formula & system & functional & remark & transition-state destabilization relative to the clean surface, both energies referenced to the gas (positive = less stable) [eV] \\
\hline
the reaction Ir(EtCp)(cod)* → Ir(EtCp)* + cod* on Ir(111) precovered with 5.6 CO per nm² & 1.61 nm² cell, cod: 1,5-cyclooctadiene & r2SCAN+rVV10//rev-vdW-DF2 & the same calculation in rev-vdW-DF2 missed its lab check on clean surfaces' barriers; the barrier may be too high, as the path starts above the reactants' lowest state; DFT didn't follow the whole path; the clean surface's value is doubtful & 0.39 \\
Al(CH$_3$)$_3$* → Al(CH$_3$)$_2$* + CH$_3$* on N(CH$_3$)$_2$-precovered (4.3 nm⁻²) Al/Sc-terminated Al$_3$Sc(111) & 1.16 nm² cell & r2SCAN+rVV10//rev-vdW-DF2 & the same calculation in rev-vdW-DF2 missed its lab check on clean surfaces' barriers; the saddle has no imaginary mode on a rigid slab; the layer rearranges into a higher form than its reference, and a lower one may exist; the barrier may be too low, as DFT didn't follow the whole path; it binds differently on the clean surface & 1.27 \\
reaction Ru(CH2CHCHCH2)(PhEt)* → Ru(CH2CHCCH2)(PhEt)* + H* on Ru(10-15) precovered with 11.8 H per nm² & 1.69 nm² cell, PhEt: ethylbenzene & RPBE//rev-vdW-DF2 & it binds differently on the clean surface & 1.90 \\
the reaction RhCl3* + Zn* → RhCl2* + ZnCl* on Rh(111) precovered with 15.9 Zn per nm² & 1.01 nm² cell & r2SCAN+rVV10//rev-vdW-DF2 & the same calculation in rev-vdW-DF2 missed its lab check on clean surfaces' barriers; the energy of spin polarization is rev-vdW-DF2's; only an estimate, as no saddle converged; the slab's lower magnetic state isn't used; a reactant or product has no intact minimum; it binds differently on the clean surface & 4.76 \\